First-principles data

According to transition-state theory on HSE06-D3(BJ)//r2SCAN+rVV10, (1,3-cyclohexadiene)(p-cymene)ruthenium adsorbed on a full inhibitor layer of bis(dimethylamino)dimethylsilane (bound by SiMe2(NMe2)2 + H* → SiC4H12N* + C2H7N; 2.1 per nm²), less one molecule per cell, on amorphous SiO2 with 4.1 OH per nm² (1.45 nm² cell, gas at 10 Pa) (remark: not checked against measurements; one patch of a glass that a learned potential made; the reference layer relaxed to a lower form; the slab has a lower form; with estimated vibrations) has a base-10 logarithm of the equilibrium fractional coverage of the intact adsorbate at 250 °C, without reactions of -5.9.

At the r2SCAN + Landauer transport level, the Σ3 (111)[1-10] symmetric tilt grain boundary in CsCl-type NiAl (remark: this method missed its lab check on pure metals' clean boundaries) shows an area-normalized resistance of 0.700 fΩ m², a mean electron reflectivity of 43.1 % and an areal Landauer conductance of 0.6146 ×10¹⁵ S/m².

At the ωB97M-V//ωB97X-D3(BJ) level, gaseous PMe2(NEt2) (name: (diethylamino)dimethylphosphine) shows a N 2p contribution to the orbital from which the electron is removed in vertical ionisation of 65 %, a C 2p contribution to the orbital from which the electron is removed in vertical ionisation of 18 %, a H 1s contribution to the orbital from which the electron is removed in vertical ionisation of 8 % and a root-mean-square radius of the orbital emptied on vertical ionisation of 1.7 Å.

At the r2SCAN level, La-doped polar orthorhombic Hf0.5Zr0.5O2 (Pca2₁) with La on 12.5% of cation sites and charge-compensating vacancies on 3.12% of O sites ((001) thin film under +2% epitaxial strain, equal biaxial, one Hf14Zr14La4O62 SQS supercell, single-domain, Cartesian 1 along the longest lattice vector of the polar cell, 3 along +P with fluorite as the zero of polarization) (remark: not checked against measurements; the polar phase is strongly distorted) shows a 33 component of the piezoelectric stress tensor e of -1.32 C/m², a 31 component of the piezoelectric stress tensor e of -2.31 C/m², a 32 component of the piezoelectric stress tensor e of -2.00 C/m², a 15 component of the piezoelectric stress tensor e of -0.15 C/m² and a 24 component of the piezoelectric stress tensor e of 0.34 C/m².